{"compound": "CH₃OH* → CH₂OH* + H* on Rh(111) precovered with 3.0 CH₂CHCH₂/nm²", "system": "supercell area of 1.01 nm²", "method": "optB88-vdW//rev-vdW-DF2", "remark": "the same calculation in rev-vdW-DF2 missed its lab check on clean surfaces' barriers", "transition-state energy relative to the adsorbed reactant [eV]": 0.82, "reverse Ea relative to isolated adsorbed products [eV]": 0.77}
{"compound": "bare (100) face of TiN", "system": "reaction WCl5 → WCl4* + Cl* at a full inhibitor layer of acetic acid (bound by AcOH → C2H3O2* + ½ H2; 5.6 per nm²), surface cell area 1.78 nm²", "method": "optB88-vdW//r²SCAN+rVV10", "remark": "not checked against measurements; a higher saddle may lie on the way", "TS energy relative to separated reactants [eV]": 1.57, "inhibitor-induced shift in transition-state energy (inhibited minus uninhibited surface, each at its best site) [eV]": 6.03}